clean Si0.5Ge0.5(100)-p(2×2) surface with buckled dimers, recoil ejection of Si from the surface, kick along the outward normal to the Si atom, which has 3 Si-Ge and 1 Si-Si bonds to the surface and lies 1.55 Å below the highest atom, 1.22 nm² cell at 0 K, one trajectory after a recoil of 9.686 eV
functional: r2SCAN molecular dynamics
attractive force drawing Si back to the surface after 61.34 fs: 1.63 eV/Å
attractive force drawing Si back to the surface after 75.01 fs: 1.26 eV/Å
attractive force drawing Si back to the surface after 94.04 fs: 0.77 eV/Å
attractive force drawing Si back to the surface after 116.33 fs: 0.39 eV/Å

a-Si3N4 with NH2 and NH surface densities of 4.3 and 4.3 nm⁻², band of the antisymmetric N-H stretch of weakly hydrogen-bonded NH2 bonded to Si (mixed with the symmetric N-H stretch of hydrogen-bonded NH2 bonded to Si; one mode per cell) at the reacting site before the step N-H* + SiMe3(NMe2) → N-SiMe3* + HNMe2, slab model with a cell area of 1.2 nm²
functional: rev-vdW-DF2
remark: not checked against measurements; one small patch, and a learned potential made the glass
surface-normal component of the infrared intensity per cell: 2.5 km/mol

amorphous In-Ga-Zn oxide (In:Ga:Zn = 10:1:1), In atom (bonded to 6 O; 3.30 Å from the defect) at interstitial H (charge -1; as H on metal; nearest metals Zn at 1.8 Å, In at 1.9 Å, In at 2.9 Å, In at 3.3 Å and In at 3.4 Å)
functional: HSE06 on r2SCAN geometries
remark: such values missed their lab check, which had only other elements; a learned potential made the glass; the structure isn't a minimum in HSE06; usually not the lowest form at this charge
¹¹⁵In quadrupolar coupling constant C_Q: 235 MHz

BaF2(111) slab, ligand transfer F* + AlCl(CH3)2 → CH3* + AlFCl(CH3), which hands CH3 to a top Ba atom (originally bonded to 7 F), in-plane supercell area: 1.48 nm2
functional: HSE06-D3(BJ)//r2SCAN+rVV10
remark: r2SCAN+rVV10 missed its lab check on barriers; a higher saddle may lie on the way; a lower path may exist
Ea from the adsorbed state: 2.86 eV
apparent activation barrier relative to the separated reactants: 0.59 eV
energy barrier of the back reaction from the adsorbed products: 1.86 eV
largest cumulative energy rise from any state to a later one on the reaction and desorption pathway: 3.42 eV

ScAl (Pm-3m, #221), vacancy-mediated migration of palladium, replacing scandium, with a scandium-site vacancy as its partner
functional: optB86b-vdW on r2SCAN geometries
remark: not checked against measurements; may not be converged with the cell's size
solute–vacancy binding enthalpy at 0 K (positive when the pair is bound): 0.07 eV

amorphous ternary oxide containing indium and gallium in a mole ratio of 1 to 1, Ga atom (bonded to 5 O; 3.22 Å from the defect) at an O vacancy (charge +2; the missing O was bonded to 2 In and 1 Ga; nearest metals In at 2.1 Å, In at 2.7 Å, Ga at 3.0 Å, Ga at 3.0 Å and Ga at 3.2 Å)
functional: r2SCAN meta-GGA
remark: not checked against measurements; a learned potential made the glass; includes a lasting rearrangement of the glass; without the cell's charged background, about 0.2 eV higher per unit of positive charge; with the core hole its sign may differ
initial-state Ga 1s core-level binding energy shift relative to the Ga average in the defect-free film: -0.40 eV
initial-state Ga 1s core-level binding energy shift relative to the same atom in the defect-free structure: 0.07 eV

monoclinic HfO2 (P21/c), Si on Hf's site next to interstitial Cu, charge +2, spin 1/2, about C1 symmetry, nucleus: Cu with 5 O at 1.91 to 2.24 Å, 1 Si at 2.52 Å and 1 Hf at 2.74 Å, part of the defect and with the most spin
functional: HSE06 hybrid DFT
remark: transition-metal guests' couplings missed their lab check; much of the isotropic part may be the PAW potential's error; the orbital term is left out, and may be large
copper-63 hyperfine interaction along the principal axis of weakest coupling: -7.08 MHz
⁶³Cu principal hyperfine coupling constant (intermediate in magnitude): -92.8 MHz
largest-magnitude principal ⁶³Cu HFCC: -852 MHz
A_iso^core(⁶³Cu): -207 MHz

amorphous ternary oxide containing indium and zinc in a mole ratio of 5 to 1, O atom (neighbours In at 2.13 Å (which has 5 O), In at 2.14 Å (5 O), In at 2.25 Å (6 O), In at 2.37 Å (6 O)), quench 1, defect-free, rearranged to lower energy, 1 eV broadening, energies calibrated to expt. ZnO peak
functional: LAK with a full core hole on r2SCAN geometries
remark: such values missed their lab check; a learned potential made the glass
rising-edge energy at 0.25 Mb in the O K-edge absorption spectrum: 531.57 eV
center of mass of the O K-edge XAS spectrum between 528 and 548 eV: 537.86 eV
O K-edge XANES peak energy (peak 1 of 2): 533.5 eV
photon energy of O K-edge absorption peak 2 of 2: 537.8 eV

clean (110) surface of molybdenum, band of the antisymmetric N-C stretch of CH3 bonded to N (mixed with the rock of CH3 bonded to N; one mode per cell) at the reacting site before the step NMe2* + H* → HNMe2 (earlier: HNMe2 dissociates at a bond to H), slab model with a cell area of 1.1 nm²
functional: rev-vdW-DF2
avg. bond length (stretching bonds): 1.473 Å

t-Hf0.5Zr0.5O2:K (P42/nmc) with 6.25% K on the cation sublattice and 4.69% charge-compensating V_O on the O sublattice, zero pressure, one Hf15Zr15K2O61 SQS
functional: r2SCAN+rVV10
remark: this method missed its lab check; a more distorted form of the stress-free polar phase is lower; the tetragonal cell is distorted, and is tetragonal only on average
E − E_Pca2_1: -53.6 meV per formula unit

monoclinic Ga2O3, complex of gallium-site lithium and gallium-site calcium, charge -1, on the Ga site with 4 O at 1.84 to 1.87 Å and the Ga site with 6 O at 1.94 to 2.07 Å, atom: O with 1 O at 1.50 Å, 1 Li at 1.92 Å, 1 Ga at 2.01 Å and 1 Ca at 2.36 Å, 1.9 Å from the defect
functional: r2SCAN ΔSCF
remark: such values missed their lab check
initial-state O 1s binding-energy shift with respect to the corresponding site in the pristine crystal: 1.14 eV

amorphous ternary oxide containing gallium and zinc in a mole ratio of 1 to 1, O atom (bonded to 3 Ga; 2.94 Å from the defect) at interstitial H (charge +1; as a hydroxyl; nearest metals Zn at 2.3 Å, Ga at 2.6 Å, Ga at 2.6 Å, Zn at 2.6 Å and Zn at 2.7 Å)
functional: LAK on r2SCAN geometries
remark: such values missed their lab check; a learned potential made the glass
¹⁷O quadrupolar coupling constant C_Q: 5.11 MHz

α-cristobalite SiO2(101) with a single-silanol density of 4.9 nm⁻², band of the rock of CH3 bonded to Si (the 3rd highest in wavenumber of 3 such; one mode per cell) at the reacting site before the step O-SiMe3* + MgCp2 → O-Mg(C5H5)* + Si(C5H5)Me3 (earlier: SiMe3(NMe2) binds at O-H and loses NMe2 as HNMe2), slab model with a cell area of 1.6 nm²
functional: r2SCAN+rVV10
remark: such values missed their lab check in r2SCAN+rVV10; less sure, as it couples to atoms that were held
wave number (harmonic): 665 cm⁻¹
ω_harm (D in place of H): 501 cm⁻¹

amorphous multicomponent oxide with In, Ga and Zn cations in a mole ratio of 3:1:1, O atom (bonded to 2 In and 1 Ga; 2.87 Å from the defect) at an O vacancy (charge +2; the missing O was bonded to 3 In and 1 Zn; nearest metals In at 2.2 Å, In at 2.4 Å, Zn at 2.7 Å, In at 2.7 Å and Zn at 2.9 Å)
functional: HSE06 on r2SCAN geometries
remark: such values missed their lab check; a learned potential made the glass
¹⁷O quadrupolar coupling constant C_Q: -4.23 MHz

InGaZnO4 (P2/m, #10), complex of interstitial fluorine and zinc-site lithium, ordered-cation model, N↑ − N↓ equivalent to 2 μB at q = 0 and 1 μB at q = -1
functional: HISS
remark: the same atoms are lower as another defect; such barriers missed their lab check, and real ones can be far lower
Marcus activation energy for electron capture by the defect in charge state 0: 0.19 eV
Marcus barrier for hole capture in charge state -1: 0.00 eV

Si, complex of interstitial oxygen and tellurium on a lattice site, charge +1, spin 1/2, about Cs symmetry, nucleus: Si with 3 Si at 2.33 to 2.34 Å and 1 Te at 2.58 Å, 4.44 Å from the atom with the most spin
functional: r2SCAN on HSE06 geometries
remark: probably depends on the cell's size; the isotropic part lacks core polarization
isotropic hyperfine constant a(²⁹Si): -13.4 MHz
²⁹Si anisotropic hyperfine parameter b (with A∥ = a + 2b): -7.58 MHz

rutile TiO2 with 3 B for Ti and 1 interstitial B in 12 formula units, lowest arrangement found, stress-free, space group P1
functional: HSE06 on r2SCAN+rVV10 geometries
remark: not checked against measurements; the rutile cell is partly reconstructed; the rutile cell can't hold a distortion that may lower it
theoretical bandgap: 3.97 eV

amorphous GeO2, reaction Ge-O + HCl → Ge-Cl + H-O of one molecule with one Ge-O bond, at one 1.75 Å bond picked for a low transition state, with the attacked Ge bonded to 4 O, and the leaving O to 2 Ge at an angle of 119° to the bond
functional: PBE0-D3(BJ) on r2SCAN+rVV10 geometries
remark: a learned potential made the glass
theoretical HOMO–LUMO gap at Γ of the initial molecule-free cell: 6.01 eV
theoretical HOMO–LUMO gap of the reactant-complex cell at Γ: 5.38 eV
theoretical product-state energy gap of the cell at the Gamma point: 5.87 eV

alpha-Al2O3 (R-3c, #167), complex of a native oxygen interstitial and aluminum-site gallium, charge +1, C1 symmetry, local vibrational mode: the only one, mainly a stretch of O-O
functional: HSE06 at r2SCAN's lattice
remark: its lab check passed, but had no case like this
wave number within the harmonic approximation: 1278 cm⁻¹

dissociative ionisation of gas-phase Si2Br6 by electron impact, giving SiBr3⁺, neutral SiBr3 and 2 outgoing electrons, parent molecule: hexabromodisilane
functional: CCSD(T)//ωB97X-D3(BJ)
remark: not checked against measurements
thermochemical threshold at 0 K: 10.79 eV

the reaction SiH2Cl2* → SiHCl2* + H* on Si-terminated TaSi2(10-12) precovered with 17.7 Ta per nm², 1.53 nm² cell
functional: rev-vdW-DF2
remark: the layer has a lower arrangement that the search missed; the barrier may be far too high, as the path may not begin at the reactant's lowest pose; the saddle is mainly another motion than the bond's breaking; further bonds break past the saddle
TS Si···H distance (bond cleavage): 1.49 Å
imaginary frequency of the transition state (magnitude, rigid slab): 128 cm⁻¹
net Bader charge on the adsorbate in the activated complex: -0.22 e
ZPE difference between transition state and initial state: 0.00 eV

bare hexagonal La2O3(0001) after exchange of 0.8 O/nm², each for 2 Br, reaction O(surface) + Br2(g) → 2 Br(surface) + 1/2 O2(g), in-plane supercell area: 1.20 nm2
functional: rev-vdW-DF2//r2SCAN+rVV10
remark: not checked against measurements
mean ΔE_rxn from zero up to this coverage: -0.88 eV

H-terminated 4H-SiC(0001) (one H per surface Si), F atom (in HF, which has no bond to the surface; bonded to H; donating an H bond to F) of reacted F2 (split into F (on Si) and HF (with H from the slab, with no bond to the surface)), areal coverage of 1.02 per square nanometer
functional: PBEsol ΔSCF on r2SCAN+rVV10 geometries
remark: other products may be lower
F 1s BE (vs. E_vac of the adsorbate-free surface, one-point calibration to experiment): 691.44 eV

zinc-blende GaAs (F-43m), vacancy of As next to interstitial H, net spin 1 μB at charge -1 and 0 μB at charge -2
functional: HSE06 hybrid DFT
remark: one charge is never the lowest (negative U); the same atoms are lower as another defect
(−/2−) level relative to the valence band maximum: 1.06 eV
(−/2−) level's depth below the conduction band minimum: 0.30 eV

bare AlN(10-10), ordered monolayer of C6H6O (R-OH → RO* + H*, R = phenyl, H* on a surface anion), 3.24 molecules per nm², 1 per cell
functional: rev-vdW-DF2
remark: not checked against measurements
energy change per molecule on reaction of the gas with the uncoated surface (negative if energy is released): -3.91 eV
SAM formation energy per area vs the unfunctionalized surface and gas-phase precursor (favorable when negative): -12.7 eV/nm²

TiSi2 (Fddd, #70), freestanding (111) thin film (t = 0.87 nm), a < b < c setting, 14 atomic layers, Si-terminated on both faces with the cut 0.28 Å above the next Si layer, ordered N adlayer of 4.4 atoms/nm² on the top face, 300 K, current along [1-10]
functional: PBEsol on rescaled r2SCAN geometries
remark: not checked against measurements
ballistic Landauer conductance per width: 4.78 G₀/nm
ballistic conductance normalised to cross-sectional area: 0.429 ×10¹⁵ S/m²
area-normalized ballistic conductance relative to bulk: 0.687
fraction of bulk conductivity at the same constant scattering time: 0.327

ZnTe, zinc-site antimony, charge +1, defect conc. 1E20 cm-3, w/o free-carrier scattering
functional: PBEsol (partly with r2SCAN force constants) + T-matrix and Boltzmann transport
remark: the same calculation in r2SCAN missed its lab check on dopants that give free carriers; from a small supercell, whose images affect the defect strongly
mean inverse phonon lifetime at 0.5 THz from the defect mass difference alone: 0.022 ns⁻¹
mean inverse phonon lifetime at 1 THz from the defect mass difference alone: 1.0 ns⁻¹
mean inverse phonon lifetime at 1.5 THz from the defect mass difference alone: 13 ns⁻¹
mean inverse phonon lifetime at 2 THz from the defect mass difference alone: 7.8 ns⁻¹

RuSi (Pm-3m), in tension along [211], other stresses relaxed
functional: r2SCAN meta-GGA
remark: not checked against measurements; approximate; only a few wavevectors were tested
ideal strength (true stress, limited by phonon instability): 15.2 GPa
tensile engineering strain at first instability: 7.1 %

reaction HF + [SiF3(SiH2BH3)]⁻ = SiF4 + [SiH3(BH3)]⁻ (aqueous, as written), undissociated solutes at 1 mol L⁻¹ in pure water, no explicit solvent molecules
functional: PBE0-D3(BJ)/SMD//B3LYP-D4
remark: checked against only a few measurements; the continuum hydrates HF too weakly; continuum solvation is poor at so high a charge
Gibbs free energy of reaction at 25 °C: -89.4 kJ mol⁻¹

gaseous NbO(OH)2, name: dihydroxooxoniobium
functional: binary-encounter-Bethe (BEB) theory on G0W0 levels//ωB97X-D3(BJ)
remark: not checked against measurements
σ_max (total electron-impact ionization): 10.6 Å²
electron ionization (EI) cross-section peak energy: 86 eV

GaN, complex of a vacancy on the gallium sublattice and gallium-site indium, total magnetic moment 3 μB for q = 0 and 2 μB for q = -1
functional: HISS + one-dimensional multiphonon theory with HSE06 coupling
remark: the spin is unsure; from an extrapolated curve; other routes probably dominate; such values missed their lab check badly, and real capture can be far faster
direct multiphonon electron capture cross-section at 300 K, charge state 0: 3.4e-24 cm²
direct nonradiative multiphonon hole capture cross section at T = 300 K, initial charge state -1: 4.7e-18 cm²

bare Ru(0001), band of the antisymmetric Ti-Cl stretch of Cl bonded to Ru and Ti (one mode per cell) at the reacting site before the step TiCl3* → TiCl2* + Cl* (earlier: TiCl4 dissociates at its bond to Cl), 1.0 nm² cell
functional: r2SCAN+rVV10
remark: such values missed their lab check in r2SCAN+rVV10
wave number (harmonic): 347 cm⁻¹